| Compound | Symmetry | Method | Volume [Å³ per atom] |
|---|---|---|---|
| cubic ordered In0.75Ga0.25Sb | Pm-3m, No. 221 | GGA-PBEsol | 27 |
| rhombohedral AlZn2Ba | R-3m, No. 166 | GGA-PBEsol | 24 |